DFT results

Compound & Symmetry & System & Method & Remark & Result & lab value \\
\hline
SnNb3O6 & P6322, no. 182 & - & MACE-MPA-0 (machine-learned potential) & - & bulk modulus K 146 GPa & - \\
HAlTeO5 & C2/c, no. 15 & - & MACE-MPA-0 (machine-learned potential) & - & bulk modulus K 65 GPa & - \\
platinum dioxide & Pa-3, no. 205 & - & r²SCAN & - & E_f -0.59 eV atom⁻¹ & PtO2 (phase not stated): formation enthalpy = -133.98 kJ/mol (298 K) \\
SnCa2Sr4GeS8 & C2/m, no. 12 & - & r²SCAN & doubtful & electron effective mass 0.45 m_e & - \\
RuTa5Ge2 & P-4m2, no. 115 & - & GGA-PBEsol & - & mean atomic volume 16.1 Å^3/atom & - \\
Sr4NbSb3O14 & Cm & +2% biaxial strain in the (001) plane & r²SCAN & - & mean atomic volume 14.4 Å^3/atom & - \\
LuRuZn4 & F-43m & - & PET-OMat-S (machine-learned potential) & - & E_f -0.30 eV atom⁻¹ & - \\
ZrPd5Ga & P4/mmm & - & r2SCAN+SOC & - & E_f -0.75 eV atom⁻¹ & - \\
PtN2O2 & R-3m & +2.4% uniaxial strain along [1-100] & HSE06+D3(BJ) & - & theoretical direct band gap 3.712 eV; median optical excitation energy 6.984 eV & - \\
SnZrPb2O6 & Pm, no. 6 & - & r²SCAN & - & minimum first-shell distance around O 2.004 angstrom; longest O–X distance (X = first-shell neighbor) 2.209 angstrom & - \\
NbLaBa2O6 & C2/m, no. 12 & - & LDA & - & theoretical direct band gap 3.233 eV & - \\
Pt3Fe2Mo & P4/mmm, no. 123 & -0.8% biaxial strain in the (001) plane & BLYP & - & electronic density of states near the Fermi level (within about 0.2 eV) 0.705 states/eV per atom; spin polarisation in the vicinity of the Fermi level -12.53 %; largest local magnetic moment (spin contribution) 2.848 Bohr magnetons & - \\